DFT results

Compound & Space group & Case & Method & Remark & Slope of defect formation energy vs. (001) biaxial tensile strain, charge state +1, Fermi level at VBM [meV/%] & Strain sensitivity of the defect formation energy under [100] uniaxial tensile stress, signed minimum over orientations (q = +1, Fermi level at VBM) [meV/%] & max. dE_f/dε over orientations (uniaxial stress ∥ [100], tensile ε > 0, q = +1, EF = E_VBM) [meV/%] \\
\hline
α-Al2O3 & R-3c & La on Al's site, in its lowest form at each charge & DD-r2SCAN & the supercell may bias an open shell's anisotropy; not checked against measurements & -529 & -224 & -160 \\